Compound & Symmetry & Case & Method & Surface energy σ [J m-2] \\
\hline
hexagonal InZnCe & P63/mmc & (10-10)-oriented surface, outermost layer half a plane of Ce, subsurface ZnIn & r2SCAN & 1.3 \\
Ca3SiN3F & C2/c & (010) surface, ending in 2 Ca over 2 N & r2SCAN & 1.0 \\
CaZnO2 & Pnma & (100) surface, ending in O over CaZn & r2SCAN & 1.4 \\
monoclinic Sn8Fe7 & P2/m & (10-1)-oriented surface, outermost layer half a plane of Fe, subsurface Sn & r2SCAN & 0.9 \\